Calculated properties

rev-vdW-DF2 run on the reaction ScI3(g) + 5/6 Si3H8(g) → ScSi(s) + 3/2 SiI2(g) + 10/3 H2(g) (remark: this method missed its lab check, putting depositions too far uphill) finished: electronic contribution to the reaction energy = 1.82 eV, Gibbs reaction energy at 200 °C, all gases at 1 bar each = 0.16 eV, Gibbs reaction energy at 300 °C, all gases at 1 bar each = -0.15 eV, Gibbs reaction energy at 400 °C, all gases at 1 bar each = -0.47 eV
optB86b-vdW on r²SCAN geometries run on N3 Nb4 in No. 139, Mn solute, rich limits from the elemental reference phases or the onset of spontaneous vacancy formation, neglecting secondary compound phases (remark: the same calculation in r2SCAN missed its lab check) finished: activation energy for Nb-vacancy-mediated diffusion at equilibrium under Nb-rich conditions, referenced to the most stable site = 5.15 eV, N-rich equilibrium activation enthalpy of diffusion via V_Nb, with its most stable site as the zero of energy = 3.14 eV